HSEsol predicts that H replacing O (H(O)) in zirconium orthogermanate [I41/amd, No. 141] (1 in 24) has a computed max. energy gap near E_F of 3.445 eV, a computed gap between the highest occupied and lowest unoccupied levels of 0.897 eV, a total spin moment per cell of 1 Bohr magnetons and a max. atomic spin moment m_s of 0.130 Bohr magnetons.

HSE06+D3 predicts that Ag4Bi3SbO4S4 [I4mm, No. 107] has a mass per unit volume of 8.290 g/cc, an average nearest-neighbor distance of 2.443 Å, a lattice parameter a of 5.508 Å, a unit cell dimension c of 18.12 Å, a mean interatomic distance between bismuth and its 4 nearest neighbouring atoms of 2.345 Å and a mean interatomic distance between antimony and its 4 nearest neighbouring atoms of 2.177 Å.